DFT results

Q: What does r²SCAN on r²SCAN+rVV10 geometries give for the adsorbed product of the step O-H* + ZrCl4 → O-ZrCl3* + HCl on am-HfO$_{2}$ with a surface OH concentration of 6.7 per nm² (surface concentration Γ = 0.84 nm⁻²) (remark: one small patch, and a learned potential made the glass; the product may have lower forms)?
A: The adsorbate-induced vacuum level shift relative to the adsorbate-free surface is 1.29 eV.